Simulation summary

Q: What does HSE06 give for Au2Ge (space group Fm-3m) (on the lattice of Au2Si)?
A: The density of states within about 0.2 eV of the Fermi level is 0.307 states/eV per atom and the mean Fermi velocity is 13.50 10⁵ m/s.